Calculated properties

At the PBEsol level, Cu_S (site 2 of 3) in monoclinic V5S8 (C2/m) (on 1 of 16 sublattice sites) (remark: doubtful: the moment doesn't fit the electron count, so bands are partly filled on this k-mesh) shows a density of states within about 0.4 eV of the Fermi level of 0.641 states/eV per atom, a spin polarisation near the Fermi level of 14.16 %, a net spin moment of the cell of 2.443 μB and a largest spin moment on one atom of 1.311 μB.
At the r2SCAN level, Lu substituting for Sc in BaSc2Ni9 (R-3m) (12.5% Lu) shows a density of states within about 0.4 eV of the Fermi level of 0.878 states/eV per atom, a spin polarisation near the Fermi level of -37.69 % and a largest spin moment on one atom of 0.352 μB.